Crystal & Space group & Theory & Formation enthalpy [eV atom⁻¹] \\
\hline
rhombohedral Ni$_{2}$LiSbO$_{6}$ & No. 146 & r2SCAN+U & -1.43 \\